Calculated properties

An In atom (bonded to 5 O; 3.06 Å from the defect) at interstitial H (charge +1; as a hydroxyl; nearest metals In at 2.6 Å, Zn at 2.7 Å, In at 2.8 Å, Ga at 3.0 Å and In at 3.1 Å) in InGaZnO$_4$ (amorphous, low density, 5.53 g/cm³) was studied in r²SCAN (remark: such values missed their lab check, which had only other elements; a learned potential made the glass), where its nuclear quadrupole interaction constant C_Q(¹¹⁵In) equals -227 MHz and its quadrupole asymmetry parameter η equals 0.62.